Computed values

compound; case; functional; remark; energy barrier for polarization switching [meV per 10-atom cell]
CuInP₂S₆-type CuInP₂Se₆ monolayer; biaxial strain ε = -1%, uniform polarization switching, fixed cell; r2SCAN+rVV10; not checked against measurements; 83.31